Calculated properties

- F-doped Au Σ5 (210)[001] symmetric tilt grain boundary (fcc), Au-site substitution at the loosest site, GB area per solute 0.76 nm²: DFT (r2SCAN) (remark: this method missed its lab check) energy of the segregated solute minus that of the solute on a substitutional site in bulk Au -0.06 eV